barium strontium sulfide Ba2SrS3 (space group P-3m1)
functional: hybrid DFT (HSE06)
theoretical minimum vertical band gap: 3.424 eV
hole effective mass (harmonic mean over directions): 0.571 m_0

manganese silver sulfide MnAg3S4 (space group I-42m), (100) facet, 14.0 Å film
functional: hybrid DFT (HSE06)
net spin moment: 0.25 μB/atom

lithium oxide LiO8 (space group P-1), K-for-Li substitution (K_Li), 1 in 4
functional: SOGGA
remark: doubtful: it includes the strain energy of another functional's geometry
substitutional energy: -0.36 eV

hafnium titanium tantalum nitride Hf2TiTaN (space group P4/mmm), neutral vacant Hf site (Va_Hf), 40-atom cell
functional: DFT (r2SCAN)
mean outward NN displacement Δr around the defect: 0.002 Å
displacement d_max of the most displaced host atom: 0.172 Å

copper(II) tantalate (space group Imm2), (100) facet, 11.3 Å film
functional: r2SCAN+D3(BJ)-ATM
VBM depth below vacuum: 6.95 eV

CdGeK2Se4 (space group I-4), (100) facet, 7.5 Å film
functional: PET-OMat-S (machine-learned potential)
E_surf: 0.16 J/m²

Co-Pt compound CoPt (space group P4/nmm)
functional: MEAM (force field)
remark: without LO-TO splitting
highest-frequency Γ mode without LO–TO splitting: 226 cm^-1

beta-tellurium monoiodide, neutral vacant Te site (Va_Te) (5-fold site), 24-atom cell, I-rich
functional: r2SCAN+D3(BJ)
formation energy E_f: 0.78 eV

Y-Zn-In compound Y2ZnIn (space group P4/mmm), (110) facet, 7.6 Å film
functional: EV93
vacuum work function: 3.26 eV

In6NPAs4 (space group C2)
functional: DFT (r2SCAN)
a-axis lattice constant: 5.903 Å
cell parameter along the b axis: 17.51 Å
c-axis lattice parameter: 5.896 Å

hafnium tantalum carbide HfTa3C4 (space group Cmmm), neutral Ta antisite on the Hf site (Ta_Hf), 32-atom cell
functional: DFT (r2SCAN)
electronic DOS in a window of about ±0.4 eV centered on the Fermi energy: 0.289 states/eV per atom

Al3As3In4P4 (space group Cm), Ge-for-P substitution (Ge_P) (site 3 of 4), 1 in 12
functional: DFT (r2SCAN)
remark: doubtful
net μ_spin per cell: 0.171 Bohr magnetons
largest local magnetic moment (spin contribution): 0.018 Bohr magnetons

KNbO3 (space group P4mm), Ca substituting for K, 25% Ca
functional: hybrid DFT (HSE06)
theoretical maximum bandgap in the neighbourhood of the Fermi energy: 3.031 eV
theoretical E_LUMO − E_HOMO: 0.000 eV

vanadium germanide V5Ge (space group Cmmm), (010) facet, 18.4 Å film
functional: r2SCAN-L
electronic DOS in a window of about ±0.2 eV centered on the Fermi energy: 1.026 states/eV per atom

Rh2In5 (space group C2/m)
functional: DFT (PBEsol)
Debye temperature ΘD from the average sound velocity: 241.1 K

ordered Sn0.75Si0.25O2 (space group Immm)
functional: DFT (PBEsol)
V/N: 11.1 Å^3/atom

La-Al compound LaAl (space group Cmcm)
functional: PET-OMAD-S (machine-learned potential)
V/N: 25.4 Å^3/atom

ordered WS1.5Te0.5, Bi-for-W substitution (Bi_W) (next to 5 S and 1 Te) in a sheet, 1 in 12
functional: hybrid DFT (HSE06)
remark: doubtful
VBM depth below vacuum: 5.76 eV

Fe-Pt-Pd-Ni compound Fe2PtPdNi8 (space group P4/mmm), neutral Ni antisite on the Pt site (Ni_Pt), 48-atom cell
functional: DFT (r2SCAN)
mean outward NN displacement Δr around the defect: -0.043 Å
displacement d_max of the most displaced host atom: 0.074 Å

As2Cr3Fe3Ge (space group P-62m), (10-10) facet, 15.3 Å film
functional: PBEsol+DMFT
theoretical energy band gap: 0.00 eV

Ag-Cu-Al compound Ag2CuAl2 (space group R-3m), (10-11) facet, 7.4 Å film
functional: DFT (r2SCAN)
electronic DOS in a window of about ±0.2 eV centered on the Fermi energy: 0.345 states/eV per atom

Ga4O8Si (space group C2/m)
functional: HSEsol
theoretical minimum vertical band gap: 4.525 eV

BaNb6ZnO9 (space group I212121), far pair
functional: hybrid DFT (HSE06)
remark: doubtful: it includes the strain energy of another functional's geometry
E_int of the pair (< 0 for attraction): 0.327 eV

FeCoNi6 (space group Fm-3m)
functional: DFT (r2SCAN)
formation enthalpy: -0.06 eV atom⁻¹